First-principles data

| Formula | Symmetry | System | Functional | HSE06 minimum same-k energy spacing from the lowest conduction band to the next near the conduction band minimum (up to 5 eV) [eV] |
|---|---|---|---|---|
| Cd3GeO5 | P2_1 | carriers: electrons | HSE06 | 3.72 |
| ordered Mg0.5Zn0.5InNS | Pca2_1 | carriers: electrons | HSE06 | 1.94 |
| ordered HgIn0.25Ga1.75O4 | Pmc2_1 | - | HSE06 | 0.88 |
| CdGeIn2N4 | I-42m | - | HSE06 | 2.85 |
| ordered ZnSn0.5Ge0.5N2 | Pmn2_1 | - | HSE06 | 2.21 |
| Cd9O2S7 | P2_1 | - | HSE06 | 1.66 |